Simulation summary

At the HSE06 level, a nearest-neighbor Vac_Ge–Fᵢ pair in germanium (at the measured lattice, charge -2, spin 1/2, about C1 symmetry, nucleus: Ge with 3 Ge at 2.46 to 2.52 Å and 1 F at 2.60 Å, with the most spin) (remark: probably depends on the cell's size; sensitive to the k-mesh; the isotropic part lacks core polarization) shows a ⁷³Ge hyperfine principal value A_1 (ordered by increasing magnitude) of -224 MHz, a ⁷³Ge hyperfine principal value A_2 (ordered by magnitude) of -225 MHz and a largest-magnitude principal value of the ⁷³Ge hyperfine tensor of -253 MHz. According to HSE06, a nearest-neighbor B_Ge–Vac_Si pair in zinc-blende GeSi (space group F-43m) (an ordered alloy, charge -1, spin 1, about C3v symmetry, nucleus: Ge with 3 Si at 2.42 Å, with the most spin, mean of 3 alike) (remark: the ground state is unsure; the isotropic part lacks core polarization) has a ⁷³Ge hyperfine principal value A_1 (ordered by increasing magnitude) of -105 MHz, a ⁷³Ge hyperfine principal value A_2 (ordered by magnitude) of -106 MHz and a largest-magnitude principal value of the ⁷³Ge hyperfine tensor of -127 MHz.